DFT results

At the LDA level, rhombohedral ordered BaTe0.25Se0.75 in No. 166 shows a volume of 36 Å³/atom.